{"compound": "As2Mn3P2W", "space_group": "Pm, #6", "method": "r2SCAN meta-GGA", "electronic density of states near the Fermi level (within about 0.2 eV) [states/eV per atom]": 0.410, "spin polarization near the Fermi level [%]": 0.36, "maximum local spin moment [Bohr magnetons]": 2.551}
{"compound": "PdS6Sb2", "space_group": "C2/m, #12", "method": "r2SCAN meta-GGA", "electronic density of states near the Fermi level (within about 0.2 eV) [states/eV per atom]": 0.278}
{"compound": "AuCuSn2", "space_group": "P-3m1, #164", "method": "DFT (PBE)", "electronic density of states near the Fermi level (within about 0.2 eV) [states/eV per atom]": 0.341, "⟨vF⟩ [10⁵ m/s]": 11.06}
{"compound": "O4TaTi", "space_group": "P-4m2, #115", "method": "DFT (PBE)", "electronic density of states near the Fermi level (within about 0.2 eV) [states/eV per atom]": 0.709, "spin polarization near the Fermi level [%]": 84.17, "maximum local spin moment [Bohr magnetons]": 0.702}
{"compound": "MgAu2Al", "space_group": "P63/mmc", "system": "-3% uniaxial strain along [0001]", "method": "DFT (PBE)", "remark": "doubtful: the k-mesh, or the interpolation on it, may be too coarse", "electronic density of states near the Fermi level (within about 0.2 eV) [states/eV per atom]": 0.224}
{"compound": "ordered TiW0.5Mo0.5Si2", "space_group": "Pmm2, #25", "system": "biaxially strained by +3% in the (001) plane", "method": "DFT (PBEsol)", "electronic density of states near the Fermi level (within about 0.2 eV) [states/eV per atom]": 0.430, "total energy per atom referenced to zero strain [meV/atom]": 25.54, "mean in-plane stress σ∥ (positive = tensile) [GPa]": 9.359}
{"compound": "ordered Ba0.5Sr0.5MoO3", "space_group": "P4/mmm, #123", "method": "AM05", "remark": "doubtful", "electronic density of states near the Fermi level (within about 0.2 eV) [states/eV per atom]": 0.352}
{"compound": "LuGe2", "space_group": "Cmmm", "method": "r2SCAN+SOC", "electronic density of states near the Fermi level (within about 0.2 eV) [states/eV per atom]": 0.341}
{"compound": "Li2ScTa", "space_group": "Pmm2, #25", "method": "DFT-LDA", "remark": "doubtful: the average over energy may be far from the value at the Fermi level itself, and can even change the other way", "electronic density of states near the Fermi level (within about 0.2 eV) [states/eV per atom]": 0.745}
{"compound": "Cu2La", "space_group": "P6/mmm, #191", "method": "DFT (PBEsol)", "electronic density of states near the Fermi level (within about 0.2 eV) [states/eV per atom]": 0.606, "⟨vF⟩ [10⁵ m/s]": 5.442}
{"compound": "N2SnTi4Zn", "space_group": "P-6m2, #187", "system": "biaxially strained by +0.5% in the (0001) plane", "method": "DFT (PBE)", "electronic density of states near the Fermi level (within about 0.2 eV) [states/eV per atom]": 0.559}
{"compound": "NiRu", "space_group": "P4/mmm, #123", "method": "DFT (PBE)", "electronic density of states near the Fermi level (within about 0.2 eV) [states/eV per atom]": 1.415, "⟨vF⟩ [10⁵ m/s]": 3.603}